{"formula": "AgCo3Ni2(11-20) surface", "sg": "P-6m2", "case": "slab thickness = 5.1 Å", "xc": "EAM (force field)", "γ_surf [J m⁻²]": 1.71}
{"formula": "As2HfMgPt2", "sg": "I-42d", "xc": "PET-OMAD-S (machine-learned potential)", "cell volume per atom [Å^3/atom]": 19.0}
{"formula": "GeSe2Te3Y6", "sg": "C2/m", "xc": "r²SCAN+SOC", "D(E) averaged from about 0.4 eV below to about 0.4 eV above E_F [states/eV per atom]": 0.394}
{"formula": "Sn3Ge3S4Se8", "case": "sheet", "xc": "DFT-LDA", "electron affinity [eV]": 5.75}